Simulation summary

amorphous HfO2 with 6.7×10¹⁴ OH/cm², reaction O-H* + MoO2Cl2 → O-MoO2Cl* + HCl at a full inhibitor layer of butylphosphonic acid (bound by BuPO3H2 + OH* → PC4H10O3* + H2O; 3.3 per nm²), less one molecule per cell,, 1.19 nm² supercell, gas pressure 10 Pa by transition-state theory on HSE06-D3(BJ)//r2SCAN+rVV10 (remark: not checked against measurements; one patch of a glass that a learned potential made; with estimated vibrations) => Arrhenius activation energy referenced to the adsorbed state at 400 °C 0.89 eV, lg(k/s⁻¹) for the reaction starting from the adsorbed state, 400 °C 6.6, base-10 logarithm of the reverse rate coefficient in s⁻¹ at 400 °C 10.5, log10 of the fraction of impinging molecules that react at 400 °C -2.6